Calculated properties

| crystal | space group | system | theory | remark | result |
|---|---|---|---|---|---|
| thermal ALD of Rh on Rh(111) from Rh(EtCp)(chd), then H2O2 | - | doses: 10 Pa for 2 s then 100 Pa for 10 s, with 5 s purges, chd: 1,3-cyclohexadiene | a mean-field microkinetic model on RPBE//rev-vdW-DF2 (worse than guessing on published processes) | this model missed its lab check; depends on steps whose barriers are unknown; the model has no sink for the precursor's carbon, so any that stays limits growth; no growth of Rh; that may be false, as this functional puts deposition too far uphill | net areal density of Rh atoms added per cycle at 100 °C 0.00 atoms/nm²; net areal density of Rh atoms added per cycle at 400 °C -0.083 atoms/nm² |
| AlN(101̄0) with Al-NH₂ and N-H surface groups, one on each top Al and N atom | - | reaction N-H* + AlMe3 → N-AlMe2* + CH4 (first ligand exchange), cell cross-section 0.93 nm² parallel to the surface | HSE06-D3(BJ)//r2SCAN+rVV10 | not checked against measurements; other bonds change too | energy of reaction between isolated reactants and isolated products -1.28 eV; reaction energy from separated reactants to adsorbed products, before desorption -1.24 eV |
| the reaction CH2* → CH* + H* on Ir(211) | - | - | rev-vdW-DF2 | this method missed its lab check | barrier height from the adsorbed reactant to the transition state 0.49 eV |
| elementary step *SiHBr → *SiBr + *H on the Si/Ti-terminated (131) facet of TiSi₂ (C54 structure, a < b < c) | - | - | rev-vdW-DF2 | not checked against measurements | reaction energy with each species adsorbed separately 0.71 eV |
| transition state of the gas-phase ligand exchange Al(CH3CH(CH3)O)(CH3)2 + SiH3N(CH3)2 → Al(CH3CH(CH3)O)(N(CH3)2)(CH3) + SiH3CH3 | - | S = 0 pathway | ωB97X-D3(BJ) | - | length of the breaking Al–C bond 2.13 Å; Mayer bond order for the Al-C bond being cleaved 0.59; length of the breaking Si–N bond 1.95 Å; Mayer bond order for the Si-N bond being cleaved 0.63; bond-forming Al···N distance 1.90 Å; Mayer bond order between the bond-forming Al and N atoms 0.66 |
| unsupported 5-cation-layer HfO₂ (101) slab cleaved from the tetragonal P42/nmc phase | - | planes indexed using lattice constants 3.6, 3.6, 5.2 Å, after adsorption of 6 H₂O on each face of the 45 Å² cell | one-shot HSE06 on r2SCAN+rVV10 orbitals and geometries | not checked against measurements; some molecules are loosely bound and turn easily; sensitive to the arrangement of H; the k-mesh can miss a band edge | average ionization potential of the two surfaces 6.44 eV; electron affinity χ (two-surface average) 0.82 eV; theoretical Eg (counting any surface states) 5.6 eV |
| CH₃CH(CH₃)NCH(O)CHNCH(CH₃)CH₃(a) → CH₃CH(CH₃)NCHCHO(a) + CH₃CH(CH₃)N(a) on the nickel (111) surface | - | - | harmonic transition-state theory on RPBE//rev-vdW-DF2 | - | log10(k1/s⁻¹), forward step, T = 200 °C 7.5; log10(k1/s⁻¹), forward step, T = 300 °C 8.5; log10(k1/s⁻¹), forward step, T = 400 °C 9.3; 300 °C reverse rate constant per site at unit coverages, log10(k/s⁻¹) -4.2 |
| a-In–Ga–Zn–O with cation ratio In:Ga:Zn = 1:3:2 | - | O atom (bonded to 2 Ga and 1 Zn at 1.85 to 2.04 Å) (the higher in coupling of 2 such), melt-quench model no. 7, without defects | r²SCAN | such values missed their lab check; a learned potential made the glass | oxygen-17 quadrupolar coupling C_Q 4.28 MHz; EFG asymmetry parameter η 0.53 |
| gas-phase DEA channel RuO(OH) + e⁻ → RuO⁻ + OH | - | - | ωB97M-V//ωB97X-D3(BJ) | not checked against measurements; a ground state's spin is unsure | 0 K thermochemical threshold energy 2.55 eV |
| bare Cu(111) | - | reaction HfCl4 → HfCl3* + Cl* at a full inhibitor layer of 1,2,4-triazole (bound by triazole → C2H2N3* + ½ H2; 5.4 per nm²), 1.48 nm² cell | optB88-vdW//r2SCAN+rVV10 | not checked against measurements; the inhibitors move aside, over an unknown barrier | final-state energy with products adsorbed, relative to reactants at infinite separation -1.82 eV |
| GaN(0001) with three NH₂ and one NH₃ per four surface Ga atoms (one adsorbate on each) | - | band of the torsion of NH2 bonded to Ga (the 4th highest in wavenumber of 4 such; 2 modes per cell), cell covering 1.0 square nanometres | rev-vdW-DF2 | not checked against measurements; the slab has an unscreened polarization field; less sure, as it couples to atoms that were held | integrated IR absorption intensity per cell, polarised along the surface normal 0.0 km/mol |
| clean Si(001)-2×1 | - | reaction P (second layer) + Si (top layer) → P (top layer) + Si (second layer) (direct exchange between the top two layers; the two bonded atoms swap places directly, with no adatom or vacancy to help), 2.36 nm² cell | r2SCAN+rVV10 | not checked against measurements; a bare dimer is flat rather than buckled in some state; a structure isn't fully relaxed; its electronic state is in doubt | activation energy of the reverse reaction 2.09 eV |
| wurtzite Al₀.₇₅Sc₀.₂₅N doped with 8.33% B on the cation sites | - | 0 GPa, Al₃₂Sc₁₂B₄N₄₈ quasirandom supercell, single configuration, one polar domain | r²SCAN | the same calculation in r2SCAN+rVV10 missed its lab check | piezoelectric coefficient d33 13.6 pm/V; piezoelectric coefficient d31 -5.1 pm/V; piezoelectric coefficient d15 -2.4 pm/V; d33,f of a substrate-clamped film along the c axis 8.68 pm/V |
| otherwise clean silicon (001)-(2×1) surface | - | reaction In(CH3)2* → InCH3* + CH3* (decomposition of an adsorbed fragment; the group's CH3 moves to a surface Si atom that is three or more bonds from its site, and its In atom bonds to a surface Si atom that is two bonds from its site) at the two atoms of one dimer (Si-In(CH3)2 and Si-CH3), cell cross-section 2.36 nm² parallel to the surface | RPBE//r2SCAN+rVV10 | not checked against measurements; the path was followed in a higher electronic state; the surface rearranged as it relaxed | energy of the products relative to the reactants -1.26 eV |
| polar orthorhombic (Pca21) Hf0.5Zr0.5O2 with Ti on 25% of the cation sites | - | stress-free, one quasi-random Hf12Zr12Ti8O64 cell, uniform polarization reversal through the tetragonal structure | PBEsol | not checked against measurements; the tetragonal structure is no minimum here, so the path may pass by others | transition-state energy for polarization switching, relative to the initial polar state 40.0 meV per formula unit; energy of the switched state relative to the initial state, with the dopant sites unchanged -7.9 meV per formula unit; half of the polarisation reversal 2P_s along the c-axis 48.7 μC/cm² |
| tetragonal (P42/nmc) Hf₀.₅Zr₀.₅O₂:Mn with Mn at a cation-site fraction of 3.12% and compensating V_O at an O-site fraction of 1.56% | - | zero external stress, random alloy modelled by one Zr₁₆Hf₁₅MnO₆₃ SQS | r2SCAN+rVV10 | not checked against measurements | pseudocubic short-axis length 5.068 Å; second-longest pseudocubic lattice parameter 5.068 Å; longest pseudocubic lattice parameter 5.176 Å |
| the reaction CO* → C* + O* on Al/Co-terminated CoAl(110) | - | - | optB88-vdW//rev-vdW-DF2 | the same calculation in rev-vdW-DF2 missed its lab check | barrier height from the adsorbed reactant to the transition state 1.94 eV; energy of the activated complex relative to the reactant in the gas phase -0.29 eV |
| unmodified molybdenum (110) | - | ordered monolayer of the phosphonic acid C6H7O3P (R-PO(OH)2 → RPO3* + H2, R = phenyl), 1-molecule cell, 3.58 molecules/nm² | BEEF-vdW on rev-vdW-DF2 geometries | not checked against measurements | energy of reaction per attached molecule starting from the unfunctionalised substrate and the gas (negative if downhill) -3.25 eV; bare-surface work function Φ0 4.79 eV |
| gas-phase dissociation GeH2(NHMe2) → GeH(NHMe2) + H | - | - | B2GP-PLYP-D3(BJ)//ωB97X-D3(BJ) | not checked against measurements | energy required to break the bond at T = 0 K 2.95 eV |
| InP (F-43m) with Mg on 3.12% of the In sites (6.1×10²⁰ cm⁻³) | - | periodic array of neutral dopants, at the undoped r2SCAN+rVV10 lattice | r²SCAN | the same calculation in HSE06 missed its lab check | relative SOC shift of the hole optical mass in the pristine crystal under equivalent rigid-band hole doping 7 % |
| a-In–Ga–Zn–O with cation ratio In:Ga:Zn = 2:1:1 | - | H atom (neighbours In at 1.88 Å (which has 5 O), In at 1.93 Å (4 O); nearest O at 2.52 and 2.66 Å) at interstitial H (charge -1; as H on metal; nearest metals In at 1.9 Å, In at 1.9 Å, In at 2.9 Å, Zn at 3.3 Å and Ga at 3.4 Å) | r²SCAN | such values missed their lab check, which had only other elements; a learned potential made the glass; usually not the lowest form at this charge | ²H quadrupole coupling constant C_Q 0.069 MHz; EFG asymmetry parameter η 0.09 |
| bixbyite indium oxide | No. 206 | V_In, charge 0, spin 1/2, on the In site with 6 O at a mean 2.19 Å, about C2 symmetry, nucleus: In with 6 O at 2.10 to 2.31 Å, 4.47 Å from the atom with the most spin, mean of 2 alike | HSE06 | - | indium-115 quadrupole coupling constant eQV_zz/h 183 MHz; EFG asymmetry parameter η 0.61; spin-up minus spin-down electron count in the atom's Voronoi cell 0.000 electrons |
| W(110) (clean surface) | - | C atom (in C6H6N; bonded to H and 2 C, and to W of the surface; C-C 1.43 to 1.46 Å, C-surface W 2.49 Å) of the adsorbed product of the step aniline → NHPh* + H* (aniline dissociates at a bond to H), 0.88 nm⁻² coverage | PBEsol ΔSCF on r2SCAN+rVV10 geometries | its lab check passed, but had no case like this; the product may have lower forms | binding energy Eb of the carbon 1s level with respect to the Fermi energy after calibration to one experimental line 284.60 eV |
| aqueous-phase scission of the Si-C linkage by HF₂⁻ in the Si(OH)₂F-CH₃ cluster representing an organosilicate low-κ dielectric | - | microsolvated by 3 additional H2O, c(etchant) = 1 mol/L, direct path without an adduct | PBE0-D3(BJ)/SMD//B3LYP-D4 | this method missed its lab check | ΔG‡(25 °C, largest rise from reactants or any earlier minimum) 146.2 kJ mol⁻¹; log10(k_Eyring/s⁻¹) per bond at 25 °C with 1 mol/L etchant -12.8 |
| gaseous B(NMe3) | - | name: (trimethylamine)boron | ωB97M-V//ωB97X-D3(BJ) | - | 2S+1 (ground state) 2 |
| gas-phase dissociative ionization e⁻ + IMe → C4H5N2⁺ (SMILES C[N+]1=[C-][N]C=C1) + CH3 + 2 e⁻ | - | parent molecule: 1,3-dimethylimidazol-2-ylidene | CCSD(T)//ωB97X-D3(BJ) | - | 0 K thermochemical threshold energy 11.83 eV |
| the reaction SiI2OH* → SiI2* + OH* on Si-terminated tetragonal WSi2(112) | - | - | RPBE//rev-vdW-DF2 | not checked against measurements; a pose with a barely broken bond is lower | reaction energy with each species adsorbed separately -0.36 eV |
| gas-phase reaction Ge(OMe)2 → Ge(OMe) + OMe | - | - | a collision-limit estimate on ωB97M-V//PBE0-D3(BJ) | not checked against measurements | log10 of an upper bound on the high-pressure rate constant in s⁻¹ at 200 °C -23.4; log10 of an upper bound on the high-pressure rate constant in s⁻¹ at 300 °C -16.1; log10 of an upper bound on the high-pressure rate constant in s⁻¹ at 400 °C -11.0 |
| gas-phase reaction CH2NH → HCN + H2 | - | - | transition-state theory on ωB97M-V//PBE0-D3(BJ) with Lindemann falloff | this method missed its lab check on main-group rates | log10 of the first-order rate constant in s⁻¹ at 300 °C under 100 Pa of N₂ -24.1 |
| α-quartz SiO₂(0001) surface with 9.7 F atoms/nm² | - | etch step (*O)SiF3 + HF(g) + HF(g) → *OH + HF(g) + SiF4(g) (HF breaking the last Si-O back bond, with a second HF as the proton's relay; once the site has reacted with 1 HF), computational cell spanning 1.44 nm² in the surface plane | r2SCAN+rVV10 | not checked against measurements | E(separated products) − E(separated reactants) -0.09 eV; reaction energy from separated reactants to adsorbed products -1.06 eV; total desorption energy of the two gaseous products 0.97 eV |
| a-In–Ga–Zn–O with cation ratio In:Ga:Zn = 10:1:1 | - | O atom (bonded to 3 In and 1 Ga; 2.86 Å from the defect) at an O vacancy (charge 0; the missing O was bonded to 4 In; nearest metals In at 1.7 Å, In at 2.3 Å, In at 2.6 Å, In at 2.7 Å and Ga at 3.4 Å) | HSE06 on r2SCAN geometries | such values missed their lab check; a learned potential made the glass; it may ionize in a larger cell | oxygen-17 quadrupolar coupling C_Q 1.18 MHz |
| bare TiN(100) | - | reaction EtOH → C2H5O* + H* (by C-H scission, on the surface's metal atoms; EtOH = ethanol), 1.16 nm² cell, gas at 10 Pa | transition-state theory on r2SCAN+rVV10 | this method missed its lab check on sticking probabilities; with estimated vibrations | Arrhenius parameter Ea for the rate constant from the adsorbed state at 250 °C 1.61 eV; lg(A/s⁻¹) for the forward reaction of the adsorbed reactant, T = 250 °C 12.6; lg(k/s⁻¹) for the reaction starting from the adsorbed state, 250 °C -2.9; log10 of the reverse rate constant in s⁻¹ at 250 °C 1.2; log10 of the reactive sticking probability at 250 °C -11.9 |